DFT results

Formula  Symmetry  System  Method  Result
LuWO4  P2/c  -  HSE06  maximum on-site magnetic moment 0.37 Bohr magnetons; Js 0.00 T; E(lowest non-FM order) − E(FM) -7 meV per magnetic atom
Sr8CeZr7O24  P-1  -  r2SCAN0  ΔEf -3.60 eV atom⁻¹
AgSn2As3  Cc  (010) face  the study of adsorption in HSE06 (starting from r2SCAN+rVV10's structures)  COOH adsorption energy (HSE06) -0.39 eV; E_ads(COOH) − E_ads(HCOO) (HSE06) 0.342 eV; HCOO adsorption energy (HSE06) -0.73 eV
Pt3B2  R-3c  -  r2SCAN  elongation of the Wulff shape 1; flatness of the Wulff polyhedron 1.108; weighted surface energy γ̄ (Wulff shape) 1.45 J/m2; ΔEf (5 nm particle) -0.105 eV atom⁻¹; sphericity of the Wulff shape 0.94
silver metagermanate  P2_12_12_1  magnesium at an interstitial site (Mg_{i})  the study of a defect (r2SCAN, against HSE06's band edges)  defect formation energy for a midgap Fermi level, minimized over the allowed atomic chemical potentials 1.87 eV; interstitial E_f at EF = Eg/2 (elemental chemical potential) -4.05 eV
Zr3C2N  P-3m1  helium at an interstitial site (He_{i})  r2SCAN  binding energy of a single interstitial He atom -3.64 eV; relaxation volume of one He interstitial 5.7 Å3; net cell magnetic moment change ΔM for one added He atom 0.00 Bohr magnetons
Dy3Ni4Sn4  Immm  -  r2SCAN  K0 103 GPa
Ta2GeC  P63/mmc  (0001) surface  RPBE  ΔE_O (RPBE) -2.131 eV
MgPd2  Pnma  (013) surface  r2SCAN  surface formation energy 1.37 J/m2
Sc3Ag4Al4  Immm  (112) face  LDA  surface formation energy 1.48 J/m2
KCu3Te2  C2/m  -  r2SCANh  magnetic moment per atom 0.00 μ_B/atom
Li2Cd2O3  R-3m  (01-18) face  r2SCAN  surface formation energy 0.81 J/m2